First-principles data

formula & space group & method & G_Hill [GPa] & isotropic Young's modulus in the Voigt–Reuss–Hill (VRH) scheme [GPa] & Hill-averaged Poisson ratio & aggregate compressional wave velocity V_P [km s⁻¹] & aggregate shear-wave velocity V_S [km s⁻¹] & Debye temperature (elastic) [K] \\
\hline
Ba4NiNbO8 & Cmmm & SevenNet-0 (machine-learned potential) & 29.62 & 78.32 & 0.322 & 4.343 & 2.224 & 291.8 \\